Simulation summary

Ga5P2As2Sb in R3m / r²SCAN / mean atomic volume 23 A^3/atom
monoclinic InGaAl2P2Sb2 in P2 / r²SCAN (remark: doubtful) / electron effective mass 0.15 m_0
orthorhombic Bi4O4TeSe in Cmmm / GGA-PBEsol / mean atomic volume 19 A^3/atom
tetragonal TiSi3C4 in P-4m2 / GGA-PBEsol (remark: without LO-TO splitting) / ω_max(Γ) 852 cm-1
cubic Sn6SiO8 in F-43m / r²SCAN / electron effective mass 0.47 m_0
monoclinic BaSrCa2S8 in P2 / SOGGA / compression modulus 45 GPa
monoclinic Cs2OsO2F4 in C2/m, -1.2% [001] uniaxial strain / OFR2 / mean atomic volume 18 A^3/atom
NiAs-type BaO in P63/mmc, -1.2% [1-100] uniaxial strain / HSE / calculated lowest direct band-gap energy E_dir 3.833 eV / E(ε) − E(0) 0.716 meV/atom / tension-positive uniaxial stress -0.936 GPa; vs experiment: unstrained BaO (NaCl type, Fm-3m): smallest direct gap = 3.98 eV (single crystal, 2 K, direct gap at X point)
monoclinic VCu4 in C2/m / GGA-PBEsol (remark: not the ground state) / net magnetization 0.0 μB/atom
tetragonal Zr2InMg in P4/mmm / GGA-PBEsol / mean ρ_0 × λ over crystal directions 12.22 10⁻¹⁶ Ω m² / ρλ figure of merit for basal-plane transport 9.650 10⁻¹⁶ Ω m² / ρ_0λ along c 26.09 10⁻¹⁶ Ω m² / ν_VRH 0.326
tetragonal In4AlP5 in I-4m2 / LDA (remark: doubtful: it includes the strain energy of another functional's geometry) / heat of formation -0.3 eV per atom
rhombohedral Sc2PbTiO6 in R3, (0001) biaxial strain, ε = +2.4% / HSE / calculated VBM–CBM gap 3.7 eV
cubic Ge3P4 in Fd-3m / PET-OMat-S (machine-learned potential) / mean atomic volume 20 A^3/atom
monoclinic Mg4Zn2S4TeSe in Cm, under +4.5% shear between [001] and [010] / M06-HF / calculated lowest direct band-gap energy E_dir 7.823 eV
rhombohedral LaCoH6 in R-3m / LDA (remark: without LO-TO splitting) / ω_max(Γ) 1951 cm-1
AlSH in P1 / HSE06+D3(BJ) / mean atomic volume 18 A^3/atom
orthorhombic tridymite (SiO2) in C2221, +0.5% biaxial strain in the (001) plane / Tersoff (force field) / E(ε) − E(0) 0.350 meV/atom / mean in-plane stress (negative in compression) 0.718 GPa
monoclinic Sb2Se2BrCl in Pm / LDA / mean atomic volume 27 A^3/atom
rhombohedral Al5P2As2Sb in R3m / PET-OMAD-S (machine-learned potential) / lowest zone-center optical phonon frequency (negative if imaginary) 43.08 cm-1
RhAg2 in I4/mmm / GGA-PBEsol / heat of formation 0.2 eV per atom
tetragonal In4GaP5 in I-4, -4.5% uniaxial deformation along [100], cell otherwise fixed / MACE-MPA-0 (machine-learned potential) / lowest zone-center optical phonon frequency (negative if imaginary) 70.33 cm-1
tetragonal Ir3Ge in I4/mcm / r²SCAN / electrical resistivity at 300 K 87 μΩ·cm
monoclinic Ba2N2Br in C2/c, -1.6% [100] uniaxial strain / GGA-PBEsol / average DOS within approximately ±0.2 eV of the Fermi level 0.438 states/eV per atom / E(ε) − E(0) 0.775 meV/atom / tension-positive uniaxial stress -0.720 GPa
tetragonal InGa4As5 in I-4m2, lattice fixed to that of InGa4P5 / r²SCAN / static dielectric constant κ 12